First-principles data

We ran r2SCAN+rVV10 on C5H11F4N2P (P-1) and found that its formation energy relative to the convex hull is 162 meV/atom, its cohesive energy is 4.21 eV per atom and its ρ_calc is 1.82 g/cm3.